DFT results

Compound & Space group & Method & Formation energy per atom [eV atom⁻¹] \\
\hline
Ti$_3$Cu$_8$ & C2/m & SevenNet-0 (machine-learned potential) & -0.10 \\